Computed values

* NbTa3 (Fm-3m): rev-vdW-DF2 (remark: without LO-TO splitting) highest zone-center phonon 187 cm⁻¹